Simulation summary

formula, symmetry, functional, electron effective mass [electron masses]
AgAu3Al4S2Te6, P1, DFT (PBEsol), 0.30
ZnSnO3, C2, PBEsol+D3, 0.25